Calculated properties

When W4BTe (I-4m2) is calculated with DFT (PBE), the V/N is 17.4 Å^3/atom.
When Ag3CuPd2Sn2 (Pm) is calculated with DFT (PBEsol), the V/N is 16.5 Å^3/atom.